## methylated a-SiO2 slab modeling SiOCH, bearing 2.8 Si-CH3 groups and 1.4 OH groups per nm², reaction [C4H10O3P]* + Ru(tmm)(CO)3 → [C4H10O3P]Ru(tmm)(CO)2* + CO (Ru(tmm)(CO)3 = tricarbonyl(trimethylenemethane)ruthenium) at a full inhibitor layer of butylphosphonic acid (bound by BuPO3H2 + OH* → PC4H10O3* + H2O; 0.7 per nm²), slab cell with a surface area of 1.45 nm²
optB88-vdW//r²SCAN+rVV10 results
remark: not checked against measurements; one patch of a glass that a learned potential made; the slab may have a lower form
reaction energy to the adsorbed products, relative to the separated reactants: 0.82 eV
overall energy change of reaction from isolated reactants to isolated products: 0.95 eV

## amorphous InGaZnO4 generated with a cooling rate of 3 K/ps, O atom (bonded to 2 Ga and 2 Zn; 3.20 Å from the defect) at interstitial H (charge -1; as H on metal; nearest metals Zn at 1.7 Å, In at 2.0 Å, Ga at 2.4 Å, Zn at 3.0 Å and Ga at 3.1 Å)
HSE06 on r²SCAN geometries results
remark: such values missed their lab check; a learned potential made the glass; usually not the lowest form at this charge
C_Q (e²qQ/h) of ¹⁷O: -2.47 MHz